Q: What does PBEsol give for a (110) slab of PdIrNb2 (roughly 8 Å in thickness, outermost Nb sites occupied by Ti)?
A: The DOS near EF (about ±0.2 eV) is 0.806 states/eV per atom.